We ran MS2 on monoclinic AlCs2GaS4 in C2 ((001) in-plane biaxial strain of +2.4%, no out-of-plane cell relaxation) and found that its energy relative to the unstrained cell is 1.928 meV/atom and its mean in-plane stress, positive in tension is 0.658 GPa.
When trigonal AsGaInP in P3m1 ((0001) in-plane biaxial strain of +2.4%, no out-of-plane cell relaxation) is calculated with GFN1-xTB (tight binding), the lowest optical phonon at the zone centre (negative if imaginary) is 45.05 cm⁻¹.